Simulation summary

formula; symmetry; method; result
Zr2IrGa3; Cm, #8; r2SCAN; states at Fermi level with spin-orbit coupling 0.53 per eV per atom
Zn2VN3; Cmc21, #36; r2SCAN; "bulk over shear modulus 2.54; longitudinal sound speed 6.94 km/s; transverse sound speed 3.52 km/s; mean sound speed 3.95 km/s; Debye temperature 522 K; minimum lattice thermal conductivity 1.5 W/(m K)"
AgCdO2; C2/m, #12; r2SCAN; "shear modulus 34.3 GPa; Young's modulus 94.3 GPa; Poisson ratio 0.38; density 8.05 g/cm³; hydrostatic bulk modulus 125 GPa; universal anisotropy index 0.22"
Ca3Co2Te2O12; P1, #1; r2SCAN+U shifted to the HSE06 gap; "onset of direct absorption at 1 per μm 3.02 eV; computed onset above band gap 0.11 eV; onset of direct absorption at 10 per μm 3.11 eV; direct absorption at 589 nm 0.00 per μm; efficiency of an ideal solar cell 0.5 μm thick by direct absorption 4.1 %"
RaCo2N2; I4/mcm; r2SCAN; volume 17.3 Å³/atom
AlC3NH8Cl2; P-1, #2; r2SCAN+rVV10; "elastic constant (C44) 6.0 GPa; elastic constant (C55) 3.7 GPa; elastic constant (C66) 7.0 GPa; elastic constant (C14) -0.7 GPa; elastic constant (C15) 0.7 GPa; elastic constant (C16) 1.6 GPa"
ScPaS3; Cmcm, #63; r2SCAN; formation energy -2.06 eV/atom
ordered Hf1.5Zr0.5CTe; P3m1, #156; r2SCAN; volume 17.7 Å³/atom
LiTlHg2Br6; C2/c, #15; r2SCAN+rVV10; "mean Bader charge (Li) 0.90 e; mean Bader charge (Tl) 0.70 e; mean Bader charge (Hg) 0.73 e; mean Bader charge (Br) -0.51 e"
KMo2O2Cl6; C2/m, #12; r2SCAN+U+rVV10; "electrons per atom (filled shells, K 3p) 6.0; band centre from the Fermi level (filled shells, K 3p) -12.48 eV; electrons per atom (filled shells, Mo 4d) 3.9; band centre from the Fermi level (filled shells, Mo 4d) -4.19 eV; electrons per atom (filled shells, O 2p) 4.7; band centre from the Fermi level (filled shells, O 2p) -4.57 eV"
Y6PdAl; I4/mmm; r2SCAN; volume 28.4 Å³/atom
La7GaCl12; R-3, #148; r2SCAN+rVV10; volume 30.6 Å³/atom
MgHfCo2; P4/mmm, #123; r2SCAN; volume 14.6 Å³/atom
BaEu2Mn2O7; Cmcm, #63; r2SCAN+U; "mean Bader charge (Ba) 1.57 e; mean Bader charge (Eu) 1.92 e; mean Bader charge (Mn) 1.85 e; mean Bader charge (O) -1.30 e"
MnNi4Zn5; P4/mmm, #123; r2SCAN; largest spin moment within a sphere 3.78 μB
MnPtCuGa; F-43m, #216; r2SCAN; "unscreened plasma energy of free electrons 6.99 eV; lowest plasmon 14.35 eV; plasmonic quality −ε1/ε2 at 633 nm 0.33; sunlight absorbed by an opaque piece 36 %; daylight through a 10 nm film 40 %; mean interband ε2 from 800 to 2500 nm 15"